Calculated properties

* CsSrN9 (space group C2/c), neutral Sr vacancy, 44-atom cell: r²SCAN net magnetic moment of the simulation cell (spin only) 2 μ_B, largest on-site spin moment 0.178 μ_B
* monoclinic Cr5KS8 (space group #12), neutral Va(S) (site 1 of 4), calculated in a cell of 28 atoms: HSE06 (remark: not the ground state) calculated widest DOS gap near the Fermi level E_F 0.656 eV, calculated gap between the highest occupied and lowest unoccupied levels 0.162 eV, net magnetic moment of the simulation cell (spin only) 32 μ_B, largest on-site spin moment 3.345 μ_B